DFT results

crystal & space group & system & measured & functional & remark & result \\
\hline
In$_{4}$Se$_{3}$S & Pm-3m & - & - & GGA-PBEsol & - & density of states within about 0.4 eV of the Fermi level 0.455 states/eV per atom \\
Th$_{2}$Ni$_{17}$ & P6$_{3}$/mmc & - & - & r2SCAN meta-GGA & - & density of states within about 0.4 eV of the Fermi level 1.053 states/eV per atom; spin polarisation near the Fermi level -61.46 %; largest spin moment on one atom 0.596 μB \\
rutile vanadium dioxide & P4$_{2}$/mnm & - & - & GGA-PBE & - & density of states within about 0.4 eV of the Fermi level 0.499 states/eV per atom; spin polarisation near the Fermi level 86.35 %; largest spin moment on one atom 1.025 μB \\
WSiC$_{2}$ & P6$_{3}$mc & Cr on the W site, on 1 of 8 sublattice sites & - & r2SCAN meta-GGA & - & density of states within about 0.4 eV of the Fermi level 0.350 states/eV per atom; spin polarisation near the Fermi level -0.23 %; net spin moment of the cell 3.179 μB; largest spin moment on one atom 2.250 μB \\
WReO$_{6}$ & P4/mmm & - & - & GGA-PBE & doubtful & density of states within about 0.4 eV of the Fermi level 0.165 states/eV per atom \\
V$_{2}$TaMoC$_{4}$ & C2/m & - & - & GGA-PBEsol & - & density of states within about 0.4 eV of the Fermi level 0.484 states/eV per atom \\
C15 cerium dialuminide & - & - & ordered moment 0.63 μB (for Ce, average ordered moment, modulated structure) & rSCAN & - & density of states within about 0.4 eV of the Fermi level 1.718 states/eV per atom; spin polarisation near the Fermi level 60.47 %; largest spin moment on one atom 0.691 μB \\
θ-Al$_{2}$Cu & I4/mcm & Ga on the Al site, on 1 of 16 sublattice sites & - & GGA-PBE & - & density of states within about 0.4 eV of the Fermi level 0.348 states/eV per atom \\
Mg$_{2}$Mn$_{2}$N & Cmmm & Cd on the Mn site (12-fold site), on 1 of 12 sublattice sites & - & GGA-PBEsol & - & density of states within about 0.4 eV of the Fermi level 0.648 states/eV per atom; spin polarisation near the Fermi level -7.01 %; net spin moment of the cell 3.64 μB; largest spin moment on one atom 3.833 μB \\
Sn$_{3}$Ge$_{5}$ & P-43m & neutral Sn on the Ge site (next to 1 Ge and 3 Sn), 32-atom host supercell & - & GGA-PBEsol & - & density of states within about 0.4 eV of the Fermi level 0.070 states/eV per atom \\
Sn$_{3}$SiGe$_{4}$ & P-43m & - & - & GGA-PBE & - & density of states within about 0.4 eV of the Fermi level 0.070 states/eV per atom \\
ThGa$_{2}$ & P6/mmm & Ta on the Th site, on 1 of 8 sublattice sites & - & GGA-PBEsol & doubtful & density of states within about 0.4 eV of the Fermi level 0.401 states/eV per atom \\